Simulation summary

According to DFT (r2SCAN), RuSnSr3O7 (space group No. 107) has a shear modulus G of 80.0 GPa, an elastic modulus of 203 GPa, a Poisson's coefficient ν of 0.27, a volumetric mass density of 6.02 g/cm^3, a bulk modulus (K) of 148 GPa and a Ranganathan–Ostoja-Starzewski anisotropy index of 0.19.